DFT results

TM run on Cu3AsSe4 (Pc) finished: calculated E_gap = 0.00 eV [experiment: Cu3AsSe4 (I-42m): band gap = 0.88 eV (298 K)]
B3PW91 run on triclinic TlC4O2F2 (P-1), +1.5% uniaxial strain along [010] finished: calculated E_gap = 4.38 eV